Crystal; Symmetry; Case; Method; Calculated energy gap [eV]
C₆H₅FN₂O₂; P2₁/c, no. 14; -; DD-r2SCANH; 5.41
PdNiIn₄; P4/mmm, no. 123; lattice fixed to that of PdAuIn₄; DFT (LDA); 0.00